Computed values

Calculations on an In atom (neighbours O at 1.99, 2.02, 2.07 and 2.23 Å; nearest metal Zn at 2.97 Å; 2.47 Å from the defect) at an O vacancy (charge +2; the missing O was bonded to 1 In, 1 Ga and 1 Zn; nearest metals Ga at 2.1 Å, Zn at 2.1 Å, In at 2.5 Å, Ga at 3.0 Å and Zn at 3.4 Å) in amorphous InGaZnO4 with LAK ΔSCF on r2SCAN geometries (remark: not checked against measurements; a learned potential made the glass; without the cell's charged background, about 0.2 eV higher per unit of positive charge) yield a ΔBE(In 3d) relative to the In mean in the defect-free film of 0.21 eV.